| Formula | Space group | Functional | Shear modulus [GPa] | Young's modulus [GPa] |
|---|---|---|---|---|
| Cs2PbGe | R3, no. 146 | r²SCAN | 4 | 12 |